First-principles data

1. Sc$_2$BiSbTe$_6$ [Cm], neutral Te vacancy (site 4 of 6), 30-atom cell, from the pure elements: rVV10 defect formation energy 2.53 eV
2. CaIn$_2$O$_4$ [Cmcm]: HSE06 hybrid DFT volume 12.6 Å³/atom
3. MgZrRuRh [F$\bar{4}$3m]: r2SCAN+D3(BJ)-ATM density of states within about 0.2 eV of the Fermi level 0.571 states/eV per atom, mean Fermi velocity 5.454 10⁵ m/s
4. SrYCuSe$_3$(010) slab [P2$_1$/m], 8.1 Å film: HSE06 hybrid DFT mean distance to the nearest neighbour 2.618 Å, distance between the film's outermost nuclei 7.401 Å, shortest distance between two atoms 2.359 Å
5. GaBN$_2$ [P3m1]: HSE06@PBE calculated band gap 4.81 eV
6. Y$_2$TaBiO$_8$ [I$\bar{4}$m2]: HSE06 hybrid DFT energy of formation -2.60 eV/atom
7. NbSe$_2$ [P6$_3$/mmc], Bi on the Nb site (site 2 of 2), 1 in 12: rev-vdW-DF2 density of states within about 0.4 eV of the Fermi level 0.580 states/eV per atom
8. Mg$_5$RhAg [P4/mmm], Pd on the Rh site, 1 in 4: BEEF-vdW substitution energy -0.19 eV